DFT results

Compound, Symmetry, Functional, Result
Pt6SbS11, P2/m, HSE, calculated lowest direct bandgap 1.23 eV
LiInSnGeN4, Pc, r2SCANh, calculated lowest direct bandgap 2.26 eV; mass per unit volume 5.90 g/cc
NaMg5CdInO8, Pm, HSE, calculated lowest direct bandgap 2.72 eV
ZnN2O2F4, Pmmn, HSE, calculated lowest direct bandgap 3.09 eV